Simulation summary

compound & symmetry & system & method & result \\
\hline
HfAuZn4 & F-43m & - & RPA@r2SCAN & formation energy -0.02 eV per atom \\
tetragonal TiPt$_{2}$Al intermetallic & P4/mmm & -3% equibiaxial strain in (001), other strain components zero & DFT-HSE06 & lowest optical phonon at the zone centre (negative if imaginary) 88.43 cm⁻¹ \\
MgCN2 & C2/m & - & DFT (LDA) & hole mass (harmonic mean over directions) 1.207 m_e \\
orthorhombic ordered Sn$_{0.2}$Ge$_{0.8}$Se & Immm & - & PET-OMat-S (machine-learned potential) & formation energy -0.24 eV per atom \\
monoclinic hafnium tin sulfide (HfSn$_{2}$S$_{6}$) & C2/m & - & HSE06+D3(BJ) & theoretical smallest direct gap 2.010 eV \\
monoclinic Pt$_{2}$CuAl$_{4}$ intermetallic & C2/m & in the Ni$_{2}$CuAl$_{4}$ lattice & DFT-r2SCAN & density of states within about 0.2 eV of the Fermi level 0.265 states/eV per atom \\
tetragonal K$_{2}$MgCl$_{2}$I$_{2}$ & I4/mmm & P = 2 GPa & DFT (LDA) & theoretical band gap 3.75 eV \\
monoclinic Sr$_{2}$CoB$_{2}$O$_{6}$ & C2/m & - & BEEF-vdW & net magnetic moment 0.27 μB per atom \\